Calculated properties

crystal & system & functional & remark & distance between the nickel solute and its closest molybdenum neighbor [Å] & distance between the nickel solute and its closest oxygen neighbor [Å] & Bader charge on the Ni solute atom [e] & Hirshfeld magnetic moment of the nickel solute [μB] & V$_{Vor}$(Ni solute) [Å³] \\
\hline
Ni at the Mo(110)/α-quartz SiO$_{2}$(0001) coincidence interface with O-terminated SiO$_{2}$ & most stable site, solute coverage 1 atom per 1.19 nm², 17:6 coincidence cell, 4.7° rotation, SiO$_{2}$ strained -0.9% and -4.3% & r2SCAN meta-GGA & an idealized interface, with no sites tried inside the SiO2; the partner has distorted & 2.42 & 3.30 & -0.41 & 0.00 & 16.4 \\